Simulation summary

Compound; Symmetry; Functional; Result
Sr3CaHg2Ge2; P-4m2, #115; HSE06; enthalpy of mixing ΔH_mix from the Fm-3m end members Sr2HgGe and Ca2HgGe 5.695 meV/atom
Fe6MnPdB4; Amm2, #38; r²SCAN+rVV10; V/N 9.6 A^3/atom